At the HSE level, a (001)-oriented SnZnGe2O6 surface (C2/c, no. 15) (10.6 Å thick film) shows a calculated minimum direct band gap of 3.602 eV.
At the r²SCAN level, V_{Hg}^{×} in CsRbHgSn (Amm2, no. 38) (periodic cell with 32 atoms) (remark: doubtful) shows a total magnetic moment per cell of 0.500 μ_B and a maximum local spin moment of 0.063 μ_B.
According to r²SCAN, a (001) surface slab of PtPd8Sn2 (thickness ≈ 12 Å, indices referred to the ordered cell, Ni substituted for the outermost Pd) (remark: doubtful) has a work function φ of 4.4 eV.
At the r²SCAN level, a (10-10)-oriented CoNi2Zn surface (R-3m, no. 166) (4.3 Å thick film) shows a surface energy σ of 1.9 J m-2.
At the r²SCAN level, Au_{Pt} (site 3 of 5) in Pt7Cu5 (C2, no. 5) (1 out of 21) shows a N(E) within ~0.4 eV of E_F of 0.819 states/eV per atom.
At the HSE12+SOC level, a (001)-oriented SrCa2Te3 surface (Immm, no. 71) (6.8 Å thick film) shows a calculated band gap of 1.6 eV.
At the r2SCAN+SOC level, a (001)-oriented HfZr4C4 surface (I4/m, no. 87) (9.3 Å thick film) (remark: doubtful) shows a N(E) within ~0.2 eV of E_F of 0.326 states/eV per atom.
At the PET-OMAD-S (machine-learned potential) level, Mg10Zn2Sc (P-1) (far pair) shows a pair interaction energy (negative = attractive) of -0.061 eV.
According to HSE, the (111) surface of Ca2RuH6 (Fm-3m) (16.4 Å film) has an E_vac − E_CBM of 0.9 eV.
According to HISS, Cl_{O} (next to 1 V) in FeVO4 (Imma, no. 74) (1 out of 16) has a calculated largest spacing between adjacent energy levels near the Fermi level of 3.623 eV, a calculated energy separation between the highest filled and lowest empty states of 3.623 eV, a total magnetic moment per cell of 1 μ_B and a maximum local spin moment of 4.226 μ_B. Experimentally, undoped FeVO4 (P-1) has an optical gap of 2.1 eV.
According to HSE, Lu_{Ti} (14-fold site) in Ti2Ni (Fd-3m, no. 227) (1 out of 16) (remark: doubtful: it includes the strain energy of another functional's geometry) has a substitution energy E_sub of 1.0 eV.
According to r²SCAN, a (110)-oriented CaPtAs surface (Pmc21, no. 26) (3.9 Å thick film) has an E_vac − E_CBM of 2.2 eV.
According to r²SCAN, a neutral H interstitial in Y8PtSe3S4 (R-3m) (32-atom cell, from the pure elements) has an E_form of -0.2 eV.
At the HSE level, a (010)-oriented Ca2PdAu surface (P21/m, no. 11) (4.5 Å thick film) shows a calculated band gap of 0.0 eV.
At the HSE level, Na3InSb2 (P21/c, no. 14) shows a calculated largest spacing between adjacent energy levels near the Fermi level of 0.900 eV and a calculated energy separation between the highest filled and lowest empty states of 0.900 eV.
According to GGA-PBEsol, Fe9Al2In10 (C2, no. 5) has a density ρ of 8.247 g/cm³, an avg. NN distance r_NN of 2.567 Å, an a-axis length of 10.39 Å, a lattice parameter b of 8.176 Å, a unit cell dimension c of 8.304 Å and a ∠(a, c) of the conventional cell of 103.4 °.